Crystal; System; Theory; Remark; log10 D (cm²/s) at 100 °C, q = +2; log10 D (cm²/s) at 200 °C, q = +2; log10 D (cm²/s) at 300 °C, q = +2; log10 D (cm²/s) at 400 °C, q = +2
oxygen vacancy in amorphous InGaZnO₄; number of atoms: 168, sample index: 2; HISS + transition-state theory with r2SCAN prefactors; "a learned potential made the glass; not checked against measurements"; -21.2; -16.9; -14.2; -12.4